Computed values

- AgHgSI [Pmma]: WC direction-averaged hole mass mh (harmonic mean) 1.220 m_0
- InGa2AlP4 [P-42m]: DFT (PBEsol) elastic stiffness constant C33 123.9 GPa, elastic stiffness constant C44 56.96 GPa, νH 0.266, empirical-model Hv 6.693 GPa, polycrystalline longitudinal sound velocity 5.954 km/s, polycrystalline transverse sound velocity 3.360 km/s
- Mg4Ag2Au4InPb [P2/m]: AM05 (remark: doubtful: it includes the strain energy of another functional's geometry) formation energy -0.33 eV/atom
- Na2Rb2TeSe [Imma]: HSE06 hybrid DFT (remark: doubtful: it includes the strain energy of another functional's geometry) formation energy -1.08 eV/atom